First-principles data

| compound | case | method | remark | log10 of the ratio of the uptake rate on Ru(0001) to that on Si3N4 at 150 °C | log10 of the ratio of the uptake rate on Ru(0001) to that on Si3N4 at 250 °C | log10 of the ratio of the uptake rate on Ru(0001) to that on Si3N4 at 350 °C |
|---|---|---|---|---|---|---|
| bare Ru(0001) versus amorphous Si3N4 with 4.3 NH2 and 4.3 NH per nm² | initial uptake of bis(ethylcyclopentadienyl)ruthenium after the inhibitor iodoethane (100 Pa; a layer with a one-molecule gap in each cell wherever it stays), precursor gas at 10 Pa | transition-state theory on optB88-vdW//r2SCAN+rVV10 (no better than guessing on published processes) | r2SCAN+rVV10 missed its lab check on sticking probabilities; first steps on ideal surfaces, not a film's selectivity; one patch of a glass that a learned potential made; the slab has a lower form; this approach missed its lab check on selectivity; uptake on Ru(0001) may be too high; uptake on Si3N4 is rough | 20.4 | 17.5 | 15.5 |